* TlTaF₆ (No. 166), neutral Ta interstitial, supercell of 24 atoms: TASK net spin moment of the cell 1 μB, largest spin moment on one atom 0.434 μB
* ordered Al₀.₅Ga₀.₅N (No. 156), neutral Al vacancy (site 1 of 2), supercell of 32 atoms: DFT-LDA (remark: doubtful: the moment doesn't fit the electron count, so bands are partly filled on this k-mesh) net spin moment of the cell 1.869 μB, largest spin moment on one atom 0.227 μB
* IrCo₆Ni (No. 187), neutral Ir on the Co site (site 2 of 2), supercell of 24 atoms: r2SCAN meta-GGA density of states within about 0.4 eV of the Fermi level 0.779 states/eV per atom, spin polarisation near the Fermi level -48.76 %, net spin moment of the cell 35.18 μB, largest spin moment on one atom 1.966 μB
* Rh₂CoAl(110) surface (No. 225), d_slab = 4.2 Å: HSE06 hybrid DFT density of states within about 0.2 eV of the Fermi level 0.296 states/eV per atom, spin polarisation near the Fermi level -35.74 %, largest spin moment on one atom 2.477 μB
* 2H-gallium(II) sulfide, Re on the Ga site, 1 in every 16 substituted: DFT-LDA theoretical gap between filled and empty levels 0.000 eV
* La₄Al₂O (No. 139): SevenNet-0 (machine-learned potential) bulk modulus 57 GPa
* La₅NS₄(100) surface (No. 139), d_slab = 8.1 Å: GGA-PBEsol (remark: doubtful) density of states within about 0.2 eV of the Fermi level 0.464 states/eV per atom
* PbSnSSe (No. 8), P on the Se site (next to 2 Pb and 3 Sn), 1 in every 6 substituted: r2SCAN+rVV10 lattice constant a 14.45 Å, lattice constant b 4.099 Å, lattice constant c 8.704 Å, mean distance from the doped site to its 5 nearest neighbours 2.842 Å, change in volume per atom -1.756 %
* delta-Pd2Al3 (P-3m1), Ta substituting for Al (6-fold site), 1 in 27: r2SCAN+SOC density of states within about 0.4 eV of the Fermi level 0.241 states/eV per atom
* V₆MoAl (No. 38), Ni on the Al site, 1 in every 4 substituted: GGA-PBEsol density of states within about 0.4 eV of the Fermi level 1.099 states/eV per atom
* SrTaNO₂ (No. 46): MACE-MPA-0 (machine-learned potential) volume 13.4 Å³ per atom
* ordered Ta₈Al₀.₅Ga₀.₅ (No. 12): PET-MAD-S 1.6 (machine-learned potential) formation energy -0.06 eV per atom
* VW2Si6 (C222), (001) surface, 12.9 Å film: optB88-vdW (remark: doubtful: it includes the strain energy of another functional's geometry) surface energy 2.16 J/m²
* cobalt(III) chloride (No. 162), two-dimensional crystal, 3-layer stack: rVV10 electron affinity 5.70 eV
* CaY3Zr2N6 (C2/m): r2SCAN+rVV10+SOC (remark: doubtful: it includes the strain energy of another functional's geometry) formation energy -1.96 eV per atom
* Ga₆Al₂NP₇ (No. 6), neutral P vacancy (site 5 of 7), 32 atoms per supercell, pure elements as reference: MACE-MPA-0 (machine-learned potential) formation energy 2.39 eV